| Formula | Case | Functional | Nearest Ni neighbour distance from the Ti solute [Å] | Nearest Si neighbour distance from the Ti solute [Å] | net Bader charge of the Ti solute [e] | m$_{Hirshfeld}$ of the Ti solute [μ_B] | Volume of the Voronoi polyhedron around the Ti solute [Å³] |
|---|---|---|---|---|---|---|---|
| Ti on the Si site at the (011) twin boundary in MnP-type NiSi | most favorable segregation site, 1 solute per 0.66 nm² | r²SCAN | 2.36 | 2.68 | 1.45 | 0.00 | 13.7 |